Calculated properties

Q: What does PBE0 give for the Si–O complex (Si<sub>N</sub>–O<sub>N</sub>) in β-Si<sub>3</sub>N<sub>4</sub>?
A: The transition level above valence band (+2/0) is 2.91 eV, the transition level above valence band (0/-1) is 4.33 eV and the transition level above valence band (-1/-2) is 4.73 eV.

Q: What does r2SCAN meta-GGA give for a chemically disordered alloy of ZrGe<sub>0.5</sub>Si<sub>1.5</sub> [Cmcm]?
A: The mixing energy is 8.3 meV/atom, the interaction parameter is 0.066 eV per shared site, the density is 5.49 g/cm³ and the volume above Vegard's law is 0.0 %.

Task: estimate the HSE06 hybrid DFT result for a substitutional O impurity at the P site in Sr<sub>2</sub>CaP<sub>2</sub> [Ibam].
Answer: transition level above valence band (+1/0) 1.15 eV, transition level below conduction band (+1/0) 0.81 eV, transition level above valence band (0/-1) 1.74 eV and transition level below conduction band (0/-1) 0.22 eV

Q: What does r²SCAN with HSE06 band edges give for a substitutional C impurity at the O site in Nb<sub>2</sub>O<sub>2</sub>(SO<sub>4</sub>)<sub>3</sub> [Pna2<sub>1</sub>] (Wyckoff 4a (0.21, 0.47, 0.04), at the chemical potential limit that most favors the defect)?
A: The formation energy with Fermi level in mid gap is 4.56 eV.